{"formula": "Nb3Ru6AlNi2", "sg": "Immm", "case": "on the lattice of Nb3Ru6Ti2Al", "xc": "DFT (r2SCAN)", "density of electronic states g(E) within roughly 0.4 eV on either side of the Fermi level [states/eV per atom]": 1.124}